- Xe [P6_3/mmc, no. 194]: DFT (LDA) structural energy difference ΔE relative to the fcc phase -0.05 meV atom⁻¹